Relaxed structures from a DFT study of these cases:
- a 2-atom Fe cluster on Si(100)-(2×1), with one H on each dimer atom
- a single Fe adatom on Si(100)-(2×1), with one H on each dimer atom
- a 3-atom Fe cluster on Si(100)-(2×1), with one H on each dimer atom

They can include metastable forms and reference structures, such as a clean host or a free molecule. Learned potentials proposed many of the starting structures, and made any amorphous part.

A slab (FeH24Si56, net moment 2 μB), relaxed in r2SCAN+rVV10 with the first 32 atoms held:
81
Lattice="10.8715 0 0 0 10.8715 0 0 0 28.8" pbc="T T F"
H 0.804 0.807 2.006
H 6.238 0.805 2
H 1.911 1.913 2.006
H 7.349 1.916 2
H 3.522 3.525 2.006
H 8.956 3.523 2
H 4.629 4.631 2.006
H 10.066 4.633 2
H 0.802 6.241 2
H 6.24 6.243 2.006
H 7.347 7.349 2.006
H 1.913 7.351 2
H 3.52 8.959 2
H 8.958 8.961 2.006
H 4.631 10.069 2
H 10.064 10.067 2.006
Si -0.001 0.001 2.928
Si 5.434 0.001 2.928
Si 2.716 2.719 2.928
Si 8.152 2.719 2.928
Si -0.001 5.437 2.928
Si 5.434 5.437 2.928
Si 2.716 8.155 2.928
Si 8.152 8.155 2.928
Si 4.076 1.36 4.287
Si 9.511 1.36 4.287
Si 1.358 4.078 4.287
Si 6.793 4.078 4.287
Si 4.076 6.796 4.287
Si 9.511 6.796 4.287
Si 1.358 9.514 4.287
Si 6.793 9.514 4.287
Si 10.849 2.739 5.641
Si 8.167 5.424 5.642
Si 0.025 8.129 5.642
Si 5.415 8.176 5.641
Si 2.729 10.858 5.642
Si 8.136 0.018 5.651
Si 5.463 2.69 5.655
Si 2.702 5.452 5.66
Si 1.355 1.365 6.925
Si 4.083 4.07 6.934
Si 6.788 6.798 6.925
Si 9.518 9.507 6.926
Si 6.802 1.352 7.095
Si 9.484 4.061 7.063
Si 1.355 6.798 7.072
Si 4.093 9.541 7.064
Si 10.861 0.014 8.239
Si 2.728 2.702 8.249
Si 5.451 5.426 8.249
Si 8.139 8.165 8.239
Si 5.437 0.001 8.502
Si 8.152 2.716 8.502
Si 0 5.339 8.472
Si 2.814 8.154 8.473
Fe 0.891 7.261 9.445
Si 9.592 1.29 9.74
Si 4.003 1.421 9.744
Si 6.733 4.151 9.743
Si 9.415 6.88 9.716
Si 6.864 9.433 9.74
Si 1.275 9.611 9.718
Si 1.44 3.958 9.753
Si 4.196 6.714 9.753
Si 8.675 10.35 10.925
Si 2.23 0.473 10.983
Si 0.521 2.173 10.986
Si 4.937 3.217 10.957
Si 3.228 4.926 10.957
Si 7.683 5.925 10.982
Si 5.981 7.632 10.986
Si 10.377 8.65 11.014
H 2.846 5.307 12.349
H 8.329 10.697 12.336
H 2.624 0.084 12.369
H 0.136 2.561 12.375
H 5.312 2.843 12.353
H 8.071 5.53 12.369
H 5.594 8.017 12.375
H 10.685 8.34 12.442

A slab (FeH24Si56, net moment 2 μB), relaxed in r2SCAN+rVV10 with the first 32 atoms held:
81
Lattice="10.8715 0 0 0 10.8715 0 0 0 28.8" pbc="T T F"
H 0.804 0.807 2.006
H 6.238 0.805 2
H 1.911 1.913 2.006
H 7.349 1.916 2
H 3.522 3.525 2.006
H 8.956 3.523 2
H 4.629 4.631 2.006
H 10.066 4.633 2
H 0.802 6.241 2
H 6.24 6.243 2.006
H 7.347 7.349 2.006
H 1.913 7.351 2
H 3.52 8.959 2
H 8.958 8.961 2.006
H 4.631 10.069 2
H 10.064 10.067 2.006
Si -0.001 0.001 2.928
Si 5.434 0.001 2.928
Si 2.716 2.719 2.928
Si 8.152 2.719 2.928
Si -0.001 5.437 2.928
Si 5.434 5.437 2.928
Si 2.716 8.155 2.928
Si 8.152 8.155 2.928
Si 4.076 1.36 4.287
Si 9.511 1.36 4.287
Si 1.358 4.078 4.287
Si 6.793 4.078 4.287
Si 4.076 6.796 4.287
Si 9.511 6.796 4.287
Si 1.358 9.514 4.287
Si 6.793 9.514 4.287
Si 8.141 0.019 5.641
Si 5.466 2.693 5.647
Si 10.849 2.74 5.629
Si 2.699 5.449 5.641
Si 8.152 5.438 5.646
Si 0.025 8.123 5.646
Si 5.403 8.186 5.65
Si 2.733 10.856 5.65
Si 1.35 1.368 6.932
Si 4.082 4.074 6.92
Si 6.779 6.811 6.941
Si 9.515 9.508 6.92
Si 9.497 4.091 7.021
Si 6.813 1.353 7.084
Si 1.364 6.776 7.083
Si 4.067 9.522 7.096
Si 2.733 2.715 8.245
Si 5.408 5.451 8.247
Si 8.139 8.181 8.247
Si 0.003 10.856 8.244
Si 5.443 0.012 8.489
Si 8.093 2.77 8.482
Si 10.819 5.496 8.483
Si 2.705 8.146 8.489
Fe 10.194 3.396 9.233
Si 4.016 1.441 9.733
Si 6.671 4.173 9.747
Si 4.134 6.729 9.743
Si 9.417 6.919 9.747
Si 6.861 9.456 9.743
Si 1.277 9.574 9.733
Si 9.614 1.238 9.781
Si 1.481 3.976 9.783
Si 2.238 0.479 10.929
Si 0.558 2.161 11.047
Si 4.899 3.24 10.979
Si 3.215 4.959 11.002
Si 7.633 5.956 10.95
Si 5.931 7.659 10.95
Si 10.349 8.691 10.979
Si 8.631 10.376 11.001
H 2.609 0.108 12.327
H 8.008 5.581 12.346
H 5.553 8.037 12.345
H 5.287 2.852 12.368
H 2.826 5.349 12.389
H 10.737 8.303 12.368
H 8.24 10.764 12.388
H 0.207 2.51 12.452

A slab (FeH24Si56, net moment 2 μB), relaxed in PBEsol with the first 32 atoms held:
81
Lattice="10.8715 0 0 0 10.8715 0 0 0 28.8" pbc="T T F"
H 0.804 0.807 2.006
H 6.238 0.805 2
H 1.911 1.913 2.006
H 7.349 1.916 2
H 3.522 3.525 2.006
H 8.956 3.523 2
H 4.629 4.631 2.006
H 10.066 4.633 2
H 0.802 6.241 2
H 6.24 6.243 2.006
H 7.347 7.349 2.006
H 1.913 7.351 2
H 3.52 8.959 2
H 8.958 8.961 2.006
H 4.631 10.069 2
H 10.064 10.067 2.006
Si -0.001 0.001 2.928
Si 5.434 0.001 2.928
Si 2.716 2.719 2.928
Si 8.152 2.719 2.928
Si -0.001 5.437 2.928
Si 5.434 5.437 2.928
Si 2.716 8.155 2.928
Si 8.152 8.155 2.928
Si 4.076 1.36 4.287
Si 9.511 1.36 4.287
Si 1.358 4.078 4.287
Si 6.793 4.078 4.287
Si 4.076 6.796 4.287
Si 9.511 6.796 4.287
Si 1.358 9.514 4.287
Si 6.793 9.514 4.287
Si 8.139 0.02 5.639
Si 5.47 2.691 5.643
Si 10.848 2.741 5.621
Si 2.698 5.449 5.639
Si 8.154 5.436 5.646
Si 0.027 8.12 5.642
Si 5.399 8.19 5.647
Si 2.732 10.858 5.645
Si 1.347 1.371 6.92
Si 4.085 4.075 6.91
Si 6.777 6.812 6.932
Si 9.515 9.504 6.909
Si 9.502 4.082 7.019
Si 6.815 1.355 7.081
Si 1.361 6.773 7.081
Si 4.062 9.525 7.089
Si 2.731 2.716 8.226
Si 5.406 5.455 8.237
Si 8.134 8.184 8.236
Si 0.002 10.857 8.225
Si 5.436 0.016 8.477
Si 8.089 2.781 8.473
Si 10.807 5.498 8.475
Si 2.7 8.151 8.478
Fe 10.193 3.398 9.205
Si 9.606 1.247 9.741
Si 4.008 1.445 9.716
Si 1.474 3.985 9.745
Si 6.664 4.178 9.741
Si 4.131 6.737 9.726
Si 9.411 6.925 9.74
Si 6.854 9.46 9.726
Si 1.273 9.58 9.716
Si 2.214 0.503 10.898
Si 7.624 5.966 10.935
Si 5.929 7.663 10.93
Si 0.538 2.185 11
Si 4.878 3.251 10.955
Si 3.201 4.967 10.969
Si 10.338 8.711 10.955
Si 8.625 10.391 10.968
H 2.572 0.145 12.317
H 7.997 5.594 12.344
H 5.55 8.041 12.337
H 0.176 2.539 12.414
H 5.258 2.869 12.36
H 2.807 5.352 12.369
H 10.719 8.331 12.36
H 8.238 10.786 12.367

A slab (FeH24Si56, net moment 2 μB), relaxed in rev-vdW-DF2 with the first 32 atoms held:
81
Lattice="10.8715 0 0 0 10.8715 0 0 0 28.8" pbc="T T F"
H 0.804 0.807 2.006
H 6.238 0.805 2
H 1.911 1.913 2.006
H 7.349 1.916 2
H 3.522 3.525 2.006
H 8.956 3.523 2
H 4.629 4.631 2.006
H 10.066 4.633 2
H 0.802 6.241 2
H 6.24 6.243 2.006
H 7.347 7.349 2.006
H 1.913 7.351 2
H 3.52 8.959 2
H 8.958 8.961 2.006
H 4.631 10.069 2
H 10.064 10.067 2.006
Si -0.001 0.001 2.928
Si 5.434 0.001 2.928
Si 2.716 2.719 2.928
Si 8.152 2.719 2.928
Si -0.001 5.437 2.928
Si 5.434 5.437 2.928
Si 2.716 8.155 2.928
Si 8.152 8.155 2.928
Si 4.076 1.36 4.287
Si 9.511 1.36 4.287
Si 1.358 4.078 4.287
Si 6.793 4.078 4.287
Si 4.076 6.796 4.287
Si 9.511 6.796 4.287
Si 1.358 9.514 4.287
Si 6.793 9.514 4.287
Si 10.849 2.74 5.637
Si 8.142 0.018 5.652
Si 5.466 2.693 5.655
Si 2.7 5.447 5.652
Si 8.153 5.436 5.66
Si 0.024 8.123 5.655
Si 5.403 8.187 5.661
Si 2.731 10.859 5.66
Si 4.084 4.074 6.94
Si 9.515 9.505 6.939
Si 1.347 1.371 6.951
Si 9.503 4.085 7.043
Si 6.779 6.81 6.961
Si 6.811 1.353 7.1
Si 1.365 6.777 7.1
Si 4.064 9.524 7.112
Si 2.731 2.717 8.269
Si 5.407 5.453 8.276
Si 8.136 8.182 8.276
Si 0.001 10.858 8.269
Si 5.439 0.014 8.513
Si 8.085 2.775 8.505
Si 10.815 5.504 8.506
Si 2.703 8.15 8.513
Fe 10.183 3.407 9.261
Si 9.607 1.242 9.806
Si 4.012 1.442 9.767
Si 1.477 3.983 9.807
Si 6.668 4.173 9.789
Si 4.13 6.734 9.779
Si 9.416 6.922 9.789
Si 6.856 9.46 9.778
Si 1.275 9.577 9.767
Si 2.23 0.487 10.97
Si 4.893 3.241 11.026
Si 3.203 4.968 11.044
Si 7.633 5.957 11
Si 5.924 7.666 10.998
Si 10.348 8.697 11.026
Si 8.622 10.388 11.043
Si 0.542 2.177 11.081
H 2.603 0.115 12.379
H 5.285 2.847 12.423
H 2.803 5.364 12.437
H 8.015 5.574 12.403
H 5.538 8.052 12.399
H 10.742 8.305 12.423
H 8.225 10.788 12.436
H 0.177 2.54 12.49

A slab (FeH24Si56, net moment 2 μB), relaxed in r2SCAN+rVV10 with the first 32 atoms held:
81
Lattice="10.8715 0 0 0 10.8715 0 0 0 28.8" pbc="T T F"
H 0.804 0.807 2.006
H 6.238 0.805 2
H 1.911 1.913 2.006
H 7.349 1.916 2
H 3.522 3.525 2.006
H 8.956 3.523 2
H 4.629 4.631 2.006
H 10.066 4.633 2
H 0.802 6.241 2
H 6.24 6.243 2.006
H 7.347 7.349 2.006
H 1.913 7.351 2
H 3.52 8.959 2
H 8.958 8.961 2.006
H 4.631 10.069 2
H 10.064 10.067 2.006
Si -0.001 0.001 2.928
Si 5.434 0.001 2.928
Si 2.716 2.719 2.928
Si 8.152 2.719 2.928
Si -0.001 5.437 2.928
Si 5.434 5.437 2.928
Si 2.716 8.155 2.928
Si 8.152 8.155 2.928
Si 4.076 1.36 4.287
Si 9.511 1.36 4.287
Si 1.358 4.078 4.287
Si 6.793 4.078 4.287
Si 4.076 6.796 4.287
Si 9.511 6.796 4.287
Si 1.358 9.514 4.287
Si 6.793 9.514 4.287
Si 8.129 0.025 5.644
Si 5.471 2.683 5.636
Si 10.844 2.746 5.639
Si 8.173 5.416 5.645
Si 2.69 5.464 5.634
Si 0.006 8.148 5.633
Si 5.408 8.181 5.639
Si 2.738 10.852 5.645
Si 1.351 1.365 6.913
Si 4.089 4.065 6.892
Si 6.788 6.802 6.912
Si 9.506 9.519 6.928
Si 6.797 1.358 7.092
Si 9.515 4.083 7.081
Si 1.329 6.824 7.066
Si 4.071 9.51 7.081
Si 0.002 0.004 8.236
Si 2.724 2.71 8.22
Si 5.444 5.43 8.221
Si 8.15 8.151 8.236
Fe 2.717 5.438 8.337
Si 5.427 0.002 8.484
Si 8.153 2.727 8.485
Si 10.865 5.435 8.491
Si 2.719 8.161 8.491
Si 9.585 1.285 9.723
Si 3.999 1.446 9.73
Si 1.42 3.983 9.735
Si 6.709 4.155 9.73
Si 4.173 6.735 9.736
Si 9.44 6.876 9.73
Si 6.869 9.441 9.722
Si 1.278 9.585 9.73
Si 2.217 0.499 10.949
Si 3.235 4.919 10.94
Si 7.655 5.938 10.949
Si 8.656 10.37 10.944
Si 0.509 2.19 10.951
Si 4.928 3.226 10.958
Si 5.965 7.647 10.952
Si 10.358 8.667 10.951
H 2.595 0.122 12.344
H 0.138 2.603 12.338
H 2.77 5.384 12.28
H 8.031 5.561 12.345
H 5.553 8.019 12.339
H 10.734 8.29 12.346
H 8.274 10.75 12.337
H 5.307 2.846 12.351

A slab (FeH24Si56, net moment 2 μB), relaxed in PBEsol with the first 32 atoms held:
81
Lattice="10.8715 0 0 0 10.8715 0 0 0 28.8" pbc="T T F"
H 0.804 0.807 2.006
H 6.238 0.805 2
H 1.911 1.913 2.006
H 7.349 1.916 2
H 3.522 3.525 2.006
H 8.956 3.523 2
H 4.629 4.631 2.006
H 10.066 4.633 2
H 0.802 6.241 2
H 6.24 6.243 2.006
H 7.347 7.349 2.006
H 1.913 7.351 2
H 3.52 8.959 2
H 8.958 8.961 2.006
H 4.631 10.069 2
H 10.064 10.067 2.006
Si -0.001 0.001 2.928
Si 5.434 0.001 2.928
Si 2.716 2.719 2.928
Si 8.152 2.719 2.928
Si -0.001 5.437 2.928
Si 5.434 5.437 2.928
Si 2.716 8.155 2.928
Si 8.152 8.155 2.928
Si 4.076 1.36 4.287
Si 9.511 1.36 4.287
Si 1.358 4.078 4.287
Si 6.793 4.078 4.287
Si 4.076 6.796 4.287
Si 9.511 6.796 4.287
Si 1.358 9.514 4.287
Si 6.793 9.514 4.287
Si 8.127 0.026 5.64
Si 5.474 2.68 5.632
Si 10.841 2.749 5.634
Si 8.173 5.415 5.642
Si 2.688 5.466 5.635
Si 0.005 8.148 5.629
Si 5.405 8.184 5.635
Si 2.739 10.852 5.642
Si 1.35 1.368 6.904
Si 4.09 4.064 6.878
Si 6.786 6.803 6.904
Si 9.505 9.52 6.921
Si 6.797 1.357 7.088
Si 9.517 4.085 7.075
Si 1.327 6.826 7.057
Si 4.068 9.508 7.076
Si 0.002 0.005 8.226
Si 2.722 2.718 8.207
Si 5.436 5.431 8.208
Si 8.149 8.151 8.226
Fe 2.717 5.437 8.324
Si 5.424 0.001 8.473
Si 8.153 2.73 8.473
Si 0 5.437 8.479
Si 2.717 8.153 8.479
Si 9.583 1.287 9.707
Si 3.997 1.449 9.711
Si 1.416 3.982 9.718
Si 6.705 4.156 9.712
Si 4.173 6.738 9.719
Si 9.444 6.877 9.714
Si 6.867 9.443 9.706
Si 1.277 9.582 9.714
Si 2.213 0.502 10.922
Si 0.512 2.186 10.928
Si 4.924 3.23 10.933
Si 3.238 4.915 10.904
Si 7.653 5.941 10.922
Si 5.969 7.642 10.928
Si 10.353 8.673 10.929
Si 8.657 10.368 10.921
H 2.591 0.129 12.331
H 0.143 2.594 12.33
H 5.296 2.857 12.342
H 2.766 5.387 12.254
H 8.026 5.563 12.331
H 5.561 8.011 12.33
H 10.727 8.298 12.338
H 8.278 10.747 12.328

A slab (FeH24Si56, net moment 2 μB), relaxed in rev-vdW-DF2 with the first 32 atoms held:
81
Lattice="10.8715 0 0 0 10.8715 0 0 0 28.8" pbc="T T F"
H 0.804 0.807 2.006
H 6.238 0.805 2
H 1.911 1.913 2.006
H 7.349 1.916 2
H 3.522 3.525 2.006
H 8.956 3.523 2
H 4.629 4.631 2.006
H 10.066 4.633 2
H 0.802 6.241 2
H 6.24 6.243 2.006
H 7.347 7.349 2.006
H 1.913 7.351 2
H 3.52 8.959 2
H 8.958 8.961 2.006
H 4.631 10.069 2
H 10.064 10.067 2.006
Si -0.001 0.001 2.928
Si 5.434 0.001 2.928
Si 2.716 2.719 2.928
Si 8.152 2.719 2.928
Si -0.001 5.437 2.928
Si 5.434 5.437 2.928
Si 2.716 8.155 2.928
Si 8.152 8.155 2.928
Si 4.076 1.36 4.287
Si 9.511 1.36 4.287
Si 1.358 4.078 4.287
Si 6.793 4.078 4.287
Si 4.076 6.796 4.287
Si 9.511 6.796 4.287
Si 1.358 9.514 4.287
Si 6.793 9.514 4.287
Si 5.473 2.68 5.645
Si 10.843 2.747 5.649
Si 2.69 5.463 5.649
Si 0.003 8.151 5.643
Si 5.407 8.182 5.649
Si 8.129 0.024 5.655
Si 8.171 5.417 5.655
Si 2.737 10.854 5.656
Si 1.35 1.368 6.933
Si 4.091 4.062 6.908
Si 6.785 6.803 6.934
Si 9.505 9.52 6.951
Si 6.797 1.356 7.111
Si 9.517 4.085 7.098
Si 1.327 6.826 7.08
Si 4.068 9.508 7.099
Si 2.722 2.717 8.25
Si 5.436 5.431 8.25
Si 0.002 0.005 8.267
Si 8.148 8.151 8.267
Fe 2.716 5.438 8.376
Si 5.423 0.001 8.511
Si 8.152 2.73 8.51
Si 10.869 5.437 8.516
Si 2.716 8.155 8.516
Si 9.582 1.288 9.76
Si 3.998 1.448 9.766
Si 1.411 3.982 9.774
Si 6.706 4.155 9.766
Si 4.171 6.742 9.774
Si 9.443 6.876 9.768
Si 6.865 9.444 9.76
Si 1.277 9.582 9.768
Si 2.22 0.496 10.995
Si 0.504 2.191 11.001
Si 4.928 3.226 11.003
Si 3.23 4.924 10.975
Si 7.658 5.934 10.995
Si 5.963 7.649 11.001
Si 10.358 8.667 11
Si 8.65 10.375 10.992
H 2.75 5.402 12.317
H 2.608 0.115 12.397
H 0.126 2.611 12.395
H 5.308 2.845 12.406
H 8.039 5.545 12.397
H 5.542 8.027 12.395
H 10.743 8.282 12.401
H 8.261 10.763 12.392

A slab (Fe2H24Si56, net moment 4 μB), relaxed in r2SCAN+rVV10 with the first 32 atoms held:
82
Lattice="10.8715 0 0 0 10.8715 0 0 0 28.8" pbc="T T F"
H 0.804 0.807 2.006
H 6.238 0.805 2
H 1.911 1.913 2.006
H 7.349 1.916 2
H 3.522 3.525 2.006
H 8.956 3.523 2
H 4.629 4.631 2.006
H 10.066 4.633 2
H 0.802 6.241 2
H 6.24 6.243 2.006
H 7.347 7.349 2.006
H 1.913 7.351 2
H 3.52 8.959 2
H 8.958 8.961 2.006
H 4.631 10.069 2
H 10.064 10.067 2.006
Si -0.001 0.001 2.928
Si 5.434 0.001 2.928
Si 2.716 2.719 2.928
Si 8.152 2.719 2.928
Si -0.001 5.437 2.928
Si 5.434 5.437 2.928
Si 2.716 8.155 2.928
Si 8.152 8.155 2.928
Si 4.076 1.36 4.287
Si 9.511 1.36 4.287
Si 1.358 4.078 4.287
Si 6.793 4.078 4.287
Si 4.076 6.796 4.287
Si 9.511 6.796 4.287
Si 1.358 9.514 4.287
Si 6.793 9.514 4.287
Si 8.114 0.039 5.649
Si 10.857 2.736 5.642
Si 2.717 5.437 5.618
Si 8.183 5.411 5.64
Si 0.013 8.141 5.642
Si 5.418 8.168 5.643
Si 2.743 10.842 5.64
Si 5.454 2.7 5.651
Si 1.364 1.35 6.916
Si 4.075 4.079 6.943
Si 6.804 6.79 6.917
Si 9.497 9.529 6.924
Si 1.381 6.767 7.013
Si 6.782 1.371 7.105
Si 9.527 4.079 7.073
Si 4.074 9.497 7.074
Si 10.852 0.034 8.246
Si 2.708 2.708 8.248
Si 5.446 5.446 8.249
Si 8.121 8.174 8.246
Fe 0.064 8.089 8.418
Si 8.16 2.739 8.488
Si 10.767 5.48 8.507
Si 2.672 8.26 8.51
Si 5.415 10.864 8.489
Fe 1.98 6.179 9.235
Si 9.572 1.304 9.746
Si 3.987 1.428 9.735
Si 6.725 4.167 9.735
Si 6.853 9.455 9.747
Si 1.44 3.985 9.765
Si 4.174 6.716 9.77
Si 9.352 6.872 9.78
Si 1.282 9.675 9.78
Si 4.937 3.216 10.923
Si 2.184 0.586 11.007
Si 0.461 2.257 11
Si 3.255 4.904 11.028
Si 7.57 5.969 11.007
Si 5.903 7.695 11.002
Si 10.338 8.689 10.958
Si 8.645 10.384 10.962
H 5.298 2.855 12.328
H 10.791 8.235 12.305
H 2.568 0.179 12.392
H 0.056 2.652 12.381
H 2.895 5.256 12.431
H 7.979 5.584 12.391
H 5.508 8.099 12.384
H 8.269 10.758 12.358

A slab (Fe2H24Si56, net moment 4 μB), relaxed in r2SCAN+rVV10 with the first 32 atoms held:
82
Lattice="10.8715 0 0 0 10.8715 0 0 0 28.8" pbc="T T F"
H 0.804 0.807 2.006
H 6.238 0.805 2
H 1.911 1.913 2.006
H 7.349 1.916 2
H 3.522 3.525 2.006
H 8.956 3.523 2
H 4.629 4.631 2.006
H 10.066 4.633 2
H 0.802 6.241 2
H 6.24 6.243 2.006
H 7.347 7.349 2.006
H 1.913 7.351 2
H 3.52 8.959 2
H 8.958 8.961 2.006
H 4.631 10.069 2
H 10.064 10.067 2.006
Si -0.001 0.001 2.928
Si 5.434 0.001 2.928
Si 2.716 2.719 2.928
Si 8.152 2.719 2.928
Si -0.001 5.437 2.928
Si 5.434 5.437 2.928
Si 2.716 8.155 2.928
Si 8.152 8.155 2.928
Si 4.076 1.36 4.287
Si 9.511 1.36 4.287
Si 1.358 4.078 4.287
Si 6.793 4.078 4.287
Si 4.076 6.796 4.287
Si 9.511 6.796 4.287
Si 1.358 9.514 4.287
Si 6.793 9.514 4.287
Si 5.468 2.684 5.638
Si 10.815 2.725 5.627
Si 8.176 5.418 5.641
Si 2.7 5.482 5.633
Si 0.007 8.147 5.633
Si 5.407 8.184 5.645
Si 2.739 10.857 5.643
Si 8.125 0.027 5.653
Si 1.358 1.357 6.929
Si 4.103 4.065 6.911
Si 6.792 6.805 6.913
Si 9.511 9.523 6.928
Fe 1.29 4.074 7
Si 6.798 1.365 7.101
Si 9.499 4.094 7.092
Si 1.327 6.84 7.075
Si 4.07 9.516 7.086
Si 10.87 0.007 8.245
Si 5.454 5.441 8.232
Si 8.151 8.158 8.233
Si 2.765 2.672 8.257
Fe 2.761 5.483 8.377
Si 5.43 0.004 8.493
Si 8.162 2.727 8.498
Si 10.854 5.446 8.522
Si 2.726 8.168 8.501
Si 9.589 1.286 9.735
Si 6.718 4.159 9.739
Si 9.432 6.891 9.738
Si 6.876 9.444 9.725
Si 1.279 9.585 9.736
Si 4.017 1.427 9.786
Si 1.409 3.995 9.758
Si 4.198 6.765 9.76
Si 3.242 4.919 10.933
Si 2.213 0.484 10.975
Si 0.519 2.184 10.953
Si 4.944 3.237 10.976
Si 7.664 5.936 10.965
Si 5.988 7.657 10.976
Si 10.363 8.672 10.961
Si 8.659 10.372 10.953
H 0.148 2.604 12.338
H 2.779 5.399 12.269
H 8.27 10.751 12.344
H 2.58 0.095 12.369
H 5.323 2.879 12.374
H 8.049 5.561 12.358
H 5.571 8.036 12.359
H 10.739 8.29 12.354

A slab (Fe2H24Si56, net moment 4 μB), relaxed in PBEsol with the first 32 atoms held:
82
Lattice="10.8715 0 0 0 10.8715 0 0 0 28.8" pbc="T T F"
H 0.804 0.807 2.006
H 6.238 0.805 2
H 1.911 1.913 2.006
H 7.349 1.916 2
H 3.522 3.525 2.006
H 8.956 3.523 2
H 4.629 4.631 2.006
H 10.066 4.633 2
H 0.802 6.241 2
H 6.24 6.243 2.006
H 7.347 7.349 2.006
H 1.913 7.351 2
H 3.52 8.959 2
H 8.958 8.961 2.006
H 4.631 10.069 2
H 10.064 10.067 2.006
Si -0.001 0.001 2.928
Si 5.434 0.001 2.928
Si 2.716 2.719 2.928
Si 8.152 2.719 2.928
Si -0.001 5.437 2.928
Si 5.434 5.437 2.928
Si 2.716 8.155 2.928
Si 8.152 8.155 2.928
Si 4.076 1.36 4.287
Si 9.511 1.36 4.287
Si 1.358 4.078 4.287
Si 6.793 4.078 4.287
Si 4.076 6.796 4.287
Si 9.511 6.796 4.287
Si 1.358 9.514 4.287
Si 6.793 9.514 4.287
Si 8.123 0.026 5.649
Si 5.477 2.672 5.626
Si 10.813 2.734 5.615
Si 8.181 5.414 5.636
Si 2.697 5.484 5.636
Si 0.003 8.148 5.624
Si 5.404 8.19 5.637
Si 2.735 10.861 5.636
Si 1.355 1.37 6.916
Si 4.102 4.047 6.878
Si 6.791 6.806 6.896
Si 9.507 9.521 6.922
Fe 1.285 4.058 7.013
Si 6.798 1.361 7.095
Si 9.512 4.099 7.088
Si 1.302 6.829 7.057
Si 4.062 9.517 7.073
Si 10.864 0.013 8.23
Si 2.787 2.659 8.233
Si 5.436 5.441 8.196
Si 8.145 8.155 8.225
Fe 2.774 5.476 8.318
Si 5.421 0.002 8.482
Si 8.16 2.73 8.482
Si 10.841 5.466 8.511
Si 2.713 8.152 8.465
Si 9.572 1.28 9.719
Si 1.372 3.968 9.678
Si 6.702 4.163 9.704
Si 4.191 6.774 9.712
Si 9.419 6.894 9.74
Si 6.864 9.44 9.708
Si 1.272 9.576 9.705
Si 4.014 1.421 9.779
Si 3.21 4.911 10.816
Si 2.198 0.476 10.944
Si 0.515 2.173 10.911
Si 4.921 3.256 10.937
Si 7.638 5.932 10.94
Si 5.973 7.648 10.946
Si 10.353 8.684 10.941
Si 8.647 10.366 10.93
H 2.696 5.415 12.137
H 0.162 2.617 12.306
H 8.004 5.55 12.349
H 5.544 8.023 12.34
H 10.736 8.313 12.348
H 8.261 10.745 12.335
H 2.555 0.091 12.355
H 5.285 2.935 12.361

A slab (Fe2H24Si56, net moment 4 μB), relaxed in rev-vdW-DF2 with the first 32 atoms held:
82
Lattice="10.8715 0 0 0 10.8715 0 0 0 28.8" pbc="T T F"
H 0.804 0.807 2.006
H 6.238 0.805 2
H 1.911 1.913 2.006
H 7.349 1.916 2
H 3.522 3.525 2.006
H 8.956 3.523 2
H 4.629 4.631 2.006
H 10.066 4.633 2
H 0.802 6.241 2
H 6.24 6.243 2.006
H 7.347 7.349 2.006
H 1.913 7.351 2
H 3.52 8.959 2
H 8.958 8.961 2.006
H 4.631 10.069 2
H 10.064 10.067 2.006
Si -0.001 0.001 2.928
Si 5.434 0.001 2.928
Si 2.716 2.719 2.928
Si 8.152 2.719 2.928
Si -0.001 5.437 2.928
Si 5.434 5.437 2.928
Si 2.716 8.155 2.928
Si 8.152 8.155 2.928
Si 4.076 1.36 4.287
Si 9.511 1.36 4.287
Si 1.358 4.078 4.287
Si 6.793 4.078 4.287
Si 4.076 6.796 4.287
Si 9.511 6.796 4.287
Si 1.358 9.514 4.287
Si 6.793 9.514 4.287
Si 5.475 2.675 5.642
Si 10.814 2.726 5.635
Si 8.174 5.419 5.65
Si 2.707 5.481 5.646
Si 0.005 8.147 5.641
Si 8.127 0.025 5.664
Si 5.406 8.185 5.654
Si 2.737 10.86 5.652
Si 1.358 1.361 6.949
Si 4.112 4.051 6.919
Si 6.79 6.806 6.932
Fe 1.286 4.079 7.025
Si 9.511 9.521 6.951
Si 6.799 1.362 7.12
Si 9.499 4.098 7.11
Si 1.311 6.834 7.088
Si 4.065 9.516 7.101
Si 10.868 0.009 8.275
Si 2.774 2.668 8.283
Si 5.447 5.437 8.253
Si 8.147 8.157 8.265
Fe 2.772 5.477 8.381
Si 5.423 0.003 8.518
Si 8.16 2.729 8.523
Si 2.715 8.161 8.514
Si 10.839 5.455 8.553
Si 9.581 1.286 9.771
Si 4.015 1.422 9.829
Si 1.387 3.988 9.775
Si 6.712 4.159 9.774
Si 4.189 6.77 9.785
Si 9.423 6.894 9.786
Si 6.867 9.445 9.762
Si 1.277 9.579 9.77
Si 3.222 4.92 10.947
Si 2.21 0.475 11.022
Si 0.512 2.182 10.995
Si 4.936 3.24 11.017
Si 7.654 5.932 11.016
Si 5.973 7.658 11.02
Si 10.36 8.675 11.011
Si 8.647 10.376 10.999
H 2.736 5.415 12.282
H 2.582 0.08 12.425
H 0.139 2.62 12.385
H 5.314 2.891 12.429
H 8.038 5.55 12.418
H 5.539 8.044 12.407
H 10.746 8.29 12.412
H 8.252 10.766 12.397
